DFT results

Hf solute at the Σ11 (332)/[1-10] symmetrical tilt grain boundary of bcc Mo, substituting for Mo 0.7 Å from the boundary plane, one solute atom per 0.93 nm²
functional: r2SCAN
remark: this method missed its lab check
segregation energy from a substitutional site in bulk Mo (negative if bound): 0.79 eV